When tetragonal SnHfSr$_2$O$_6$ (space group P4/mmm) is calculated with SevenNet-0 (machine-learned potential), the enthalpy of formation is -2.82 eV atom⁻¹.
We ran vdW-DF2 on LaMo2Si2C (space group P4/mmm) and found that its enthalpy of formation is -0.36 eV atom⁻¹.